Computed values

Formula; Symmetry; Theory; Result
KCuGa2Cl8; P-3; r2SCAN+rVV10; "number of electrons in occupied 4p states per Ga atom 1.3; number of electrons in occupied 3p states per Cl atom 5.4; DOS-weighted average of E − E_VBM over occupied Cl 3p states -4.01 eV"
Rb2Pb2Se2S; C2/m; r2SCAN+rVV10; "number of electrons in occupied 4p states per Rb atom 6.0; DOS-weighted average of E − E_VBM over occupied Rb 4p states -11.10 eV; number of electrons in occupied 6s states per Pb atom 1.9; DOS-weighted average of E − E_VBM over occupied Pb 6s states -7.42 eV; number of electrons in occupied 6p states per Pb atom 1.7; number of electrons in occupied 4p states per Se atom 4.8"